{"formula": "C5H10N10O2", "sg": "P-1", "xc": "r2SCAN + spin-orbit coupling", "hole-band spin splitting [meV]": 0.00, "valence-band linear Rashba/Dresselhaus spin-splitting coefficient [eV Å]": 0.00, "spin-splitting energy ΔE (CB) [meV]": 0.00, "spin-splitting strength α in the conduction band [eV Å]": 0.00}
{"formula": "Sc2Se3", "sg": "P-31c", "xc": "r2SCAN + spin-orbit coupling", "hole-band spin splitting [meV]": 0.00, "valence-band linear Rashba/Dresselhaus spin-splitting coefficient [eV Å]": 0.00, "spin-splitting energy ΔE (CB) [meV]": 0.00, "spin-splitting strength α in the conduction band [eV Å]": 0.00}
{"formula": "Sr2PdTiO6", "sg": "I4/m", "xc": "r2SCAN + spin-orbit coupling", "hole-band spin splitting [meV]": 0.00, "valence-band linear Rashba/Dresselhaus spin-splitting coefficient [eV Å]": 0.00, "spin-splitting energy ΔE (CB) [meV]": 0.00, "spin-splitting strength α in the conduction band [eV Å]": 0.00}
{"formula": "C28H30N4O4", "sg": "P-1", "xc": "r2SCAN + spin-orbit coupling", "hole-band spin splitting [meV]": 0.00, "valence-band linear Rashba/Dresselhaus spin-splitting coefficient [eV Å]": 0.00, "spin-splitting energy ΔE (CB) [meV]": 0.00, "spin-splitting strength α in the conduction band [eV Å]": 0.00}
{"formula": "PdO2", "sg": "R-3m", "xc": "r2SCAN + spin-orbit coupling", "hole-band spin splitting [meV]": 0.00, "valence-band linear Rashba/Dresselhaus spin-splitting coefficient [eV Å]": 0.00, "spin-splitting energy ΔE (CB) [meV]": 0.00, "spin-splitting strength α in the conduction band [eV Å]": 0.00}
{"formula": "FeRuP4", "sg": "P2/m", "xc": "r2SCAN + spin-orbit coupling", "hole-band spin splitting [meV]": 0.00, "valence-band linear Rashba/Dresselhaus spin-splitting coefficient [eV Å]": 0.00, "spin-splitting energy ΔE (CB) [meV]": 0.00, "spin-splitting strength α in the conduction band [eV Å]": 0.00}
{"formula": "C9H8N4O2S", "sg": "P-1", "xc": "r2SCAN + spin-orbit coupling", "hole-band spin splitting [meV]": 0.00, "valence-band linear Rashba/Dresselhaus spin-splitting coefficient [eV Å]": 0.00, "spin-splitting energy ΔE (CB) [meV]": 0.00, "spin-splitting strength α in the conduction band [eV Å]": 0.00}
{"formula": "CsTlTiO3", "sg": "Cmcm", "xc": "r2SCAN + spin-orbit coupling", "hole-band spin splitting [meV]": 0.00, "valence-band linear Rashba/Dresselhaus spin-splitting coefficient [eV Å]": 0.00, "spin-splitting energy ΔE (CB) [meV]": 0.00, "spin-splitting strength α in the conduction band [eV Å]": 0.00}
{"formula": "Pd(SeO3)2", "sg": "P2_1/c", "xc": "r2SCAN + spin-orbit coupling", "hole-band spin splitting [meV]": 0.00, "valence-band linear Rashba/Dresselhaus spin-splitting coefficient [eV Å]": 0.00, "spin-splitting energy ΔE (CB) [meV]": 0.00, "spin-splitting strength α in the conduction band [eV Å]": 0.00}
{"formula": "BaCuScTe2Se", "sg": "Cmcm", "xc": "r2SCAN + spin-orbit coupling", "hole-band spin splitting [meV]": 0.00, "valence-band linear Rashba/Dresselhaus spin-splitting coefficient [eV Å]": 0.00, "spin-splitting energy ΔE (CB) [meV]": 0.00, "spin-splitting strength α in the conduction band [eV Å]": 0.00}
{"formula": "KMgH9C2O10", "sg": "P-1", "xc": "r2SCAN + spin-orbit coupling", "hole-band spin splitting [meV]": 0.00, "valence-band linear Rashba/Dresselhaus spin-splitting coefficient [eV Å]": 0.00, "spin-splitting energy ΔE (CB) [meV]": 0.00, "spin-splitting strength α in the conduction band [eV Å]": 0.00}
{"formula": "Ba3Ga(BO3)3", "sg": "R-3", "xc": "r2SCAN + spin-orbit coupling", "hole-band spin splitting [meV]": 0.00, "valence-band linear Rashba/Dresselhaus spin-splitting coefficient [eV Å]": 0.00, "spin-splitting energy ΔE (CB) [meV]": 0.00, "spin-splitting strength α in the conduction band [eV Å]": 0.00}
{"formula": "RbSeO3F", "sg": "Pnma", "xc": "r2SCAN + spin-orbit coupling", "hole-band spin splitting [meV]": 0.00, "valence-band linear Rashba/Dresselhaus spin-splitting coefficient [eV Å]": 0.00, "spin-splitting energy ΔE (CB) [meV]": 0.00, "spin-splitting strength α in the conduction band [eV Å]": 0.00}
{"formula": "C10H10N2O8", "sg": "P-1", "xc": "r2SCAN + spin-orbit coupling", "hole-band spin splitting [meV]": 0.00, "valence-band linear Rashba/Dresselhaus spin-splitting coefficient [eV Å]": 0.00, "spin-splitting energy ΔE (CB) [meV]": 0.00, "spin-splitting strength α in the conduction band [eV Å]": 0.00}
{"formula": "AgTa2F11", "sg": "Ibam", "xc": "r2SCAN + spin-orbit coupling", "hole-band spin splitting [meV]": 0.00, "valence-band linear Rashba/Dresselhaus spin-splitting coefficient [eV Å]": 0.00, "spin-splitting energy ΔE (CB) [meV]": 0.00, "spin-splitting strength α in the conduction band [eV Å]": 0.00}
{"formula": "Rb4Cd3F10", "sg": "I4/mmm", "xc": "r2SCAN + spin-orbit coupling", "hole-band spin splitting [meV]": 0.00, "valence-band linear Rashba/Dresselhaus spin-splitting coefficient [eV Å]": 0.00, "spin-splitting energy ΔE (CB) [meV]": 0.00, "spin-splitting strength α in the conduction band [eV Å]": 0.00}
{"formula": "SnPO4", "sg": "P2_1/c", "xc": "r2SCAN + spin-orbit coupling", "hole-band spin splitting [meV]": 0.00, "valence-band linear Rashba/Dresselhaus spin-splitting coefficient [eV Å]": 0.00, "spin-splitting energy ΔE (CB) [meV]": 0.00, "spin-splitting strength α in the conduction band [eV Å]": 0.00}
{"formula": "CsK2MgBr5", "sg": "Immm", "xc": "r2SCAN + spin-orbit coupling", "hole-band spin splitting [meV]": 0.00, "valence-band linear Rashba/Dresselhaus spin-splitting coefficient [eV Å]": 0.00, "spin-splitting energy ΔE (CB) [meV]": 0.00, "spin-splitting strength α in the conduction band [eV Å]": 0.00}
{"formula": "Cs4KTl3Br8", "sg": "R-3m", "xc": "r2SCAN + spin-orbit coupling", "hole-band spin splitting [meV]": 0.00, "valence-band linear Rashba/Dresselhaus spin-splitting coefficient [eV Å]": 0.00, "spin-splitting energy ΔE (CB) [meV]": 0.00, "spin-splitting strength α in the conduction band [eV Å]": 0.00}
{"formula": "Ag2CdO4", "sg": "I4_1/amd", "xc": "r2SCAN + spin-orbit coupling", "hole-band spin splitting [meV]": 0.00, "valence-band linear Rashba/Dresselhaus spin-splitting coefficient [eV Å]": 0.00, "spin-splitting energy ΔE (CB) [meV]": 0.00, "spin-splitting strength α in the conduction band [eV Å]": 0.00}
{"formula": "Cs4Cl3F", "sg": "Cmmm", "xc": "r2SCAN + spin-orbit coupling", "hole-band spin splitting [meV]": 0.00, "valence-band linear Rashba/Dresselhaus spin-splitting coefficient [eV Å]": 0.00, "spin-splitting energy ΔE (CB) [meV]": 0.00, "spin-splitting strength α in the conduction band [eV Å]": 0.00}
{"formula": "K2BaCeF8", "sg": "I-4m2", "xc": "r2SCAN + spin-orbit coupling", "hole-band spin splitting [meV]": 0.00, "spin-splitting energy ΔE (CB) [meV]": 0.00}
{"formula": "NH4Li(H2PO4)2", "sg": "P2_1/c", "xc": "r2SCAN + spin-orbit coupling", "hole-band spin splitting [meV]": 0.00, "valence-band linear Rashba/Dresselhaus spin-splitting coefficient [eV Å]": 0.00, "spin-splitting energy ΔE (CB) [meV]": 0.00, "spin-splitting strength α in the conduction band [eV Å]": 0.00}
{"formula": "BaSO4", "sg": "I4_1/amd", "xc": "r2SCAN + spin-orbit coupling", "hole-band spin splitting [meV]": 0.00, "valence-band linear Rashba/Dresselhaus spin-splitting coefficient [eV Å]": 0.00, "spin-splitting energy ΔE (CB) [meV]": 0.00, "spin-splitting strength α in the conduction band [eV Å]": 0.00}
{"formula": "Sc2(TeO3)3", "sg": "Pnma", "xc": "r2SCAN + spin-orbit coupling", "hole-band spin splitting [meV]": 0.00, "valence-band linear Rashba/Dresselhaus spin-splitting coefficient [eV Å]": 0.00, "spin-splitting energy ΔE (CB) [meV]": 0.00, "spin-splitting strength α in the conduction band [eV Å]": 0.00}
{"formula": "RbZnBP2O8", "sg": "P-1", "xc": "r2SCAN + spin-orbit coupling", "hole-band spin splitting [meV]": 0.00, "valence-band linear Rashba/Dresselhaus spin-splitting coefficient [eV Å]": 0.00, "spin-splitting energy ΔE (CB) [meV]": 0.00, "spin-splitting strength α in the conduction band [eV Å]": 0.00}
{"formula": "TlBa2AcF8", "sg": "I-4m2", "xc": "r2SCAN + spin-orbit coupling", "hole-band spin splitting [meV]": 4, "spin-splitting energy ΔE (CB) [meV]": 34}
{"formula": "CdBe2F6", "sg": "C2/c", "xc": "r2SCAN + spin-orbit coupling", "hole-band spin splitting [meV]": 0.00, "valence-band linear Rashba/Dresselhaus spin-splitting coefficient [eV Å]": 0.00, "spin-splitting energy ΔE (CB) [meV]": 0.00, "spin-splitting strength α in the conduction band [eV Å]": 0.00}
{"formula": "FrTaB2O6", "sg": "Pmn21", "xc": "r2SCAN + spin-orbit coupling", "hole-band spin splitting [meV]": 1, "spin-splitting energy ΔE (CB) [meV]": 15, "spin-splitting strength α in the conduction band [eV Å]": 0.22}
{"formula": "BaMgSiSe4", "sg": "P2_1/m", "xc": "r2SCAN + spin-orbit coupling", "hole-band spin splitting [meV]": 0.00, "valence-band linear Rashba/Dresselhaus spin-splitting coefficient [eV Å]": 0.00, "spin-splitting energy ΔE (CB) [meV]": 0.00, "spin-splitting strength α in the conduction band [eV Å]": 0.00}
{"formula": "C11H10Cl4N2Pd", "sg": "P-1", "xc": "r2SCAN + spin-orbit coupling", "hole-band spin splitting [meV]": 0.00, "valence-band linear Rashba/Dresselhaus spin-splitting coefficient [eV Å]": 0.00, "spin-splitting energy ΔE (CB) [meV]": 0.00, "spin-splitting strength α in the conduction band [eV Å]": 0.00}
{"formula": "Ra2CuScO4", "sg": "P4/mmm", "xc": "r2SCAN + spin-orbit coupling", "hole-band spin splitting [meV]": 0.00, "valence-band linear Rashba/Dresselhaus spin-splitting coefficient [eV Å]": 0.00, "spin-splitting energy ΔE (CB) [meV]": 0.00, "spin-splitting strength α in the conduction band [eV Å]": 0.00}